Q: What does BEEF-vdW give for tetragonal CaRuCoAs2 in I-4m2?
A: The theoretical band gap is 0.00 eV.

Q: What does rVV10 give for trigonal Sn2P2Te5 in P-3m1 (lattice parameters set to Ge2P2Te5 values)?
A: The theoretical band gap is 0.00 eV.

Task: estimate the DFT-HSE06 result for tetragonal zircon bismuth vanadate in I41/amd (uniaxial [100] strain of +1.6%, laterally clamped).
Answer: theoretical band gap 3.97 eV

Experiment gives SrSnO3 (Pnma) a band gap of 3.93 eV.
Task: estimate the DFT-r2SCAN result for rhombohedral strontium stannate in R-3c.
Answer: theoretical band gap 2.56 eV